Computed values

* HgGeTeO6 in P312: SevenNet-l3i5 (machine-learned potential) energy of formation -1.0 eV per atom
* CuEuAs in P4/nmm: SevenNet-0 (machine-learned potential) energy relative to the I41md structure 65.44 meV/atom
* RbLaS2 in R-3m, on the lattice of RbLaSe2: HSE mean electron mass 0.66 electron masses
* Cu3Co3Sb2 in Amm2: PET-OMat-S (machine-learned potential) volume 14 Å³ per atom
* CsCl-type indium monophosphide: GW (G₀W₀@PBEsol) mean Fermi velocity 8.751 10⁵ m/s
* LaMg2Ca in Fm-3m: SevenNet-0 (machine-learned potential) volume 31 Å³ per atom
* C12H6N2O2S in P21/c, at 4 gigapascals: HSE06+D3 calculated band gap 2.6 eV
* Al2Li3La in P6/mmm, [11-20] axis strained uniaxially by +0.5%: r²SCAN volume 21 Å³ per atom